Calculated properties

- monoclinic Cs2Sr2NpS6 (C2/m, No. 12): HSE06 hybrid DFT theoretical E_gap 1.78 eV